Simulation summary

Task: estimate the SevenNet-0 (machine-learned potential) result for Fe2S3 (iron sesquisulfide) (R-3c, #167).
Answer: formation enthalpy -0.43 eV per atom

Q: What does PET-OMat-S (machine-learned potential) give for PdAu2 (Cmcm, #63)?
A: The formation enthalpy is -0.11 eV per atom.

Task: estimate the PBEsol+D3(BJ) result for Sb2S3 (antimony(III) sulfide) (C2/m, #12) (remark: doubtful: it includes the strain energy of another functional's geometry).
Answer: formation enthalpy -0.37 eV per atom
As measured, Sb2S3 (amorphous, orange) has a formation enthalpy of -36 kcal/mol (298 K).

Task: estimate the PBE+D3(BJ) result for HfSn3S4Se4 (Pm, #6).
Answer: formation enthalpy -0.68 eV per atom

Q: What does PET-MAD-S 1.6 (machine-learned potential) give for Hf3Ti2MoN6 (P-62m, #189)?
A: The formation enthalpy is -1.68 eV per atom.

Task: estimate the TPSS result for SnGeSi2O8 (Imm2, #44) (remark: doubtful: it includes the strain energy of another functional's geometry).
Answer: formation enthalpy -2.14 eV per atom

Task: estimate the DFT (PBE) result for Pb2TiSnO6 (R3m, #160).
Answer: formation enthalpy -1.84 eV per atom

Task: estimate the DFT (PBE) result for Ta2TiVO8 (Cm) (remark: doubtful: it includes the strain energy of another functional's geometry).
Answer: formation enthalpy -2.76 eV per atom